With DFT-r2SCAN, we obtain for the Mössbauer hyperfine parameters of 189Os in Pr3OsO7 (space group Cmcm, no. 63) a quadrupole coupling (Os) of 13.21 mm/s, a field gradient Vzz (Os) of 18.5 ×10²¹ V/m² and a field gradient's asymmetry (Os) of 0.23.

With DFT-r2SCAN, we obtain for the Mössbauer hyperfine parameters of 189Os in Yb2RhOsO6 (space group C2/m, no. 12) a quadrupole coupling (Os) of 10.11 mm/s, a field gradient Vzz (Os) of 14.2 ×10²¹ V/m² and a field gradient's asymmetry (Os) of 0.62.

With r2SCAN+rVV10, we obtain for the Mössbauer hyperfine parameters of 189Os in CsAgOsCl6 (space group C2, no. 5) a quadrupole coupling (Os) of 24.52 mm/s, a field gradient Vzz (Os) of 34.4 ×10²¹ V/m² and a field gradient's asymmetry (Os) of 0.64.

Calculations on the Mössbauer hyperfine parameters of 189Os in Na2NiOsO6 (space group P21/c, no. 14) with DFT-r2SCAN yield a quadrupole coupling (Os) of 0.59 mm/s, a field gradient Vzz (Os) of 0.83 ×10²¹ V/m² and a field gradient's asymmetry (Os) of 0.37.

With DFT-r2SCAN, we obtain for the Mössbauer hyperfine parameters of 189Os in Ho3Os4Si13 (space group Pm-3n, no. 223) a quadrupole coupling (Os) of -0.99 mm/s, a field gradient Vzz (Os) of -1.40 ×10²¹ V/m² and a field gradient's asymmetry (Os) of 0.00.

Calculations on the Mössbauer hyperfine parameters of 189Os in ReOs3 (space group P63/mmc, no. 194) with DFT-r2SCAN yield a quadrupole coupling (Os) of -5.96 mm/s, a field gradient Vzz (Os) of -8.36 ×10²¹ V/m² and a field gradient's asymmetry (Os) of 0.35.

With DFT-r2SCAN, we obtain for the 189Os Mössbauer spectrum of PuOs3B2 (space group P6/mmm) a quadrupole coupling (Os) of 13.23 mm/s and a field gradient Vzz (Os) of 18.6 ×10²¹ V/m².

Calculations on the Mössbauer hyperfine parameters of 189Os in Ba3Ru2OsO9 (space group R-3m, no. 166) with DFT-r2SCAN yield a quadrupole coupling (Os) of -1.73 mm/s, a field gradient Vzz (Os) of -2.42 ×10²¹ V/m² and a field gradient's asymmetry (Os) of 0.00.

With DFT-r2SCAN, we obtain for the Mössbauer hyperfine parameters of 189Os in Na2MnOsO6 (space group I4/m, no. 87) a quadrupole coupling (Os) of -3.66 mm/s, a field gradient Vzz (Os) of -5.14 ×10²¹ V/m² and a field gradient's asymmetry (Os) of 0.00.

With DFT-r2SCAN, we obtain for the 189Os Mössbauer spectrum of OsSeS (space group P21/c) a quadrupole coupling (Os) of 8.83 mm/s, a field gradient Vzz (Os) of 12.4 ×10²¹ V/m² and a field gradient's asymmetry (Os) of 0.93.

Calculations on the Mössbauer hyperfine parameters of 189Os in NaOsH2Cl8 (space group C2/m, no. 12) with r2SCAN+rVV10 yield a quadrupole coupling (Os) of -5.20 mm/s, a field gradient Vzz (Os) of -7.31 ×10²¹ V/m² and a field gradient's asymmetry (Os) of 0.50.

Calculations on the 189Os Mössbauer spectrum of C2H12Cl4N4O2OsS2 (space group P-4) with r2SCAN+rVV10 yield a quadrupole coupling (Os) of 22.58 mm/s, a field gradient Vzz (Os) of 31.7 ×10²¹ V/m² and a field gradient's asymmetry (Os) of 0.53.

Calculations on the Mössbauer hyperfine parameters of 189Os in HgOsO4 (space group C2/c, no. 15) with r2SCAN+rVV10 yield a quadrupole coupling (Os) of 3.95 mm/s, a field gradient Vzz (Os) of 5.54 ×10²¹ V/m² and a field gradient's asymmetry (Os) of 0.76.

Calculations on the Mössbauer hyperfine parameters of 189Os in AgOs2F12 (space group P-1, no. 2) with r2SCAN+rVV10 yield a quadrupole coupling (Os) of -4.56 mm/s, a field gradient Vzz (Os) of -6.40 ×10²¹ V/m² and a field gradient's asymmetry (Os) of 0.76.

Calculations on the Mössbauer hyperfine parameters of 189Os in ordered Cs1.5K0.5OsO4 (space group P-3m1, no. 164) with DFT-r2SCAN yield a quadrupole coupling (Os) of -1.16 mm/s, a field gradient Vzz (Os) of -1.62 ×10²¹ V/m² and a field gradient's asymmetry (Os) of 0.01.

Calculations on the Mössbauer hyperfine parameters of 189Os in OsBr2F2 (space group Cmmm, no. 65) with r2SCAN+rVV10 yield a quadrupole coupling (Os) of 3.13 mm/s, a field gradient Vzz (Os) of 4.39 ×10²¹ V/m² and a field gradient's asymmetry (Os) of 0.87.

With DFT-r2SCAN, we obtain for the Mössbauer hyperfine parameters of 189Os in pyrite-type osmium dioxide a quadrupole coupling (Os) of -6.62 mm/s, a field gradient Vzz (Os) of -9.29 ×10²¹ V/m² and a field gradient's asymmetry (Os) of 0.00.

With r2SCAN+rVV10, we obtain for the Mössbauer hyperfine parameters of 189Os in Gd4OsCl4 (space group C2/c, no. 15) a quadrupole coupling (Os) of 10.26 mm/s, a field gradient Vzz (Os) of 14.4 ×10²¹ V/m² and a field gradient's asymmetry (Os) of 0.12.